| formula | space group | theory | result |
|---|---|---|---|
| Mg2ScHf3N6 (magnesium scandium hafnium nitride) | #12 | r2SCAN | unscreened intraband plasma energy 4.05 eV; minimum Drude plasma frequency over polarization directions 3.66 eV; lowest-energy plasmon 1.56 eV; interband transition threshold 3.03 eV; energy width of the transparent range above the plasmon 1.47 eV; absorptance averaged over the solar spectrum in the opaque limit 61 % |
| Zr-Ni-Al compound Zr2Ni4Al3 | #64 | r2SCAN | unscreened intraband plasma energy 2.66 eV; minimum Drude plasma frequency over polarization directions 2.54 eV; lowest-energy plasmon 16.46 eV; LSPR quality factor −ε′/ε″ (λ = 633 nm) 0.16; absorptance averaged over the solar spectrum in the opaque limit 41 %; daylight transmittance of a 10 nm film 25 % |